Calculated properties

Compound	Symmetry	System	Method	Remark	Highest optical phonon frequency at Γ [cm-1]
orthorhombic YPb	Cmcm	-	DFT (r2SCAN)	without LO-TO splitting	153
CoAuAg2	R3m	-	DFT (PBEsol)	without LO-TO splitting	228
tetragonal Ag₂HgGeTe₄	I4̄2m	-	DFT (r2SCAN)	without LO-TO splitting	218
trigonal KGeP	P3m1	-	DFT (r2SCAN)	without LO-TO splitting	356
B2 IrAl	Pm-3m	+2.25% biaxial strain in the (110) plane	MACE-MPA-0 (machine-learned potential)	without LO-TO splitting	262
tetragonal HgZn₄Te₄S	I4̄	-	DFT (PBEsol)	without LO-TO splitting	283
monoclinic Mg₄Hg₂Se₄TeS	Cm	-	DFT (PBEsol)	without LO-TO splitting	334
rhombohedral Ti₄Pt	R3̄m	fixed V₄Pt cell	DFT (PBEsol)	without LO-TO splitting	323
orthorhombic Mg₂PbSnSe₄	Pmm2	-	MACE-MPA-0 (machine-learned potential)	without LO-TO splitting	216
AgInGa	Ima2	-	DFT (PBEsol)	without LO-TO splitting	205
CuBOSe	Cc	at 6 GPa	DFT (r2SCAN)	without LO-TO splitting	1153
Hf2IrPtCu2Al2	P-4m2	-	DFT (PBEsol)	without LO-TO splitting	286
tetragonal MgZn₄O₅	I4̄	-	DFT (r2SCAN)	without LO-TO splitting	553
tetragonal RhAg₄	I4/m	-	DFT (r2SCAN)	without LO-TO splitting	171
B2 MgLa	-	-	PET-OMAD-S (machine-learned potential)	without LO-TO splitting	192
tetragonal Nb₅In	P4/mmm	+3.6% equibiaxial strain in (001)	DFT (PBEsol)	without LO-TO splitting	227